Simulation summary

an As vacancy near the interface of HfO2 on In-terminated InAs(001), 1.9 Å into the InAs from interface 1, the upper cation-terminated (001) face of InAs against HfO2, at a site bonded to 4 In / HISS (remark: one site in one model; shallow levels aren't counted) / stable charge with the Fermi level at the VBM of InAs: 3 e / stable charge with the Fermi level at the CBM of InAs: 1 e